DFT results

aqueous equilibrium [SbCl3(H2O)] + Cl⁻ ⇌ [SbCl4(H2O)]⁻ | PBE0-D3(BJ)/SMD//B3LYP-D4 with no outer waters (remark: the same calculation in ωB97M-V/SMD missed its lab check; the method's mean absolute error on like measurements is 8.8 log units) | log10 of the binding constant at 25 °C 5.3
beta-Si3N4 [P63/m], interstitial H, charge 0, spin 1/2, about C3h symmetry, nucleus: N with 3 Si at 1.74 Å, 2.44 Å from the atom with the most spin, mean of 3 alike | DD-PBE0 on HSE06 geometries (remark: this charge is never the stable one) | isotropic ¹⁴N hyperfine coupling a 4.97 MHz | axial ¹⁴N hyperfine coupling b (A∥ = a + 2b) 2.67 MHz | quadrupole coupling eQVzz/h of ¹⁴N -2.32 MHz | net spin on the atom (in its Voronoi cell) 0.043 electrons
clean NiSi(010) surface (indexed in Pnma with b as the shortest axis), C atom (bonded to 2 H, O and C) of intact adsorbed EtOH, adsorbed at a surface density of 0.89 × 10¹⁴ per cm² | r2SCAN on r2SCAN+rVV10 geometries (remark: the thin slab distorts; the surface is metastable, as it has a lower form) | Bader charge of C (ground state) 0.38 e | Bader charge of C (with the core hole, counting its charge) -0.66 e | adsorbate's gain of Bader electrons with the core hole (which overstates the charge transfer) 0.47
W(110) with adsorbed NH₃ and no other surface species or termination layer, 0.88 intact molecules per nm² | r2SCAN+rVV10 | net Bader charge on the adsorbate 0.07 e | work function change on adsorption -0.79 eV
amorphous SiO2 with 4.1 OH per nm², carrying the product of O-H* + Ru(C6H6)(chd) → O-Ru(C6H6)(chd·H)*, reaction Ru(C6H6)(chd·H)* + H2 → RuH(C6H6)(chd·H)* + H* (with that H on an atom that held the fragment, and then RuC12H16 leaves to the gas), 1.45 nm² surface unit cell, gas-phase pressure of 10 Pa | transition-state theory on HSE06-D3(BJ)//r2SCAN+rVV10 (remark: not checked against measurements; one patch of a glass that a learned potential made; the precursor's own reaction is doubtful; the reference surface relaxed to a lower form; the slab has a lower form; with estimated vibrations) | Arrhenius activation energy of desorption of the gaseous product (250 °C) 1.40 eV | log10 of the rate constant of desorption of the gaseous product in s⁻¹ (250 °C) 5.6
wurtzite AlN doped with 16.7% In on the cation sites, (0001) thin film under +3% biaxial strain, one quasirandom Al₄₀In₈N₄₈ supercell, monodomain state | r2SCAN (remark: the same calculation in r2SCAN+rVV10 missed its lab check) | piezoelectric constant d33,f of a clamped film (along its normal) 6.65 pm/V
polar Pca2₁ Hf₀.₅Zr₀.₅O₂ containing Ho on 6.25% of cation sites together with compensating O-site vacancies on 1.56% of O sites, relaxed lattice parameters and positions (zero stress), one Hf₁₅Zr₁₅Ho₂O₆₃ SQS, no configurational averaging | PBEsol (remark: not checked against measurements; 4f levels left out) | computed band gap (counting any defect levels) 3.4 eV
CH₂C(C)C(C)CH₂O(a) → CH₂C(C)C(C)CH₂(a) + O(a) on the Ru(0001) surface with a preadsorbed oxygen density of 11.8 atoms/nm², slab cell with a surface area of 1.02 nm² | optB88-vdW//rev-vdW-DF2 (remark: the same calculation in rev-vdW-DF2 missed its lab check on clean surfaces' barriers) | activation barrier from the adsorbed reactant 0.66 eV | reverse activation barrier from the separately adsorbed products 1.64 eV | energy of the transition state less that on the clean surface, both relative to the gas 3.49 eV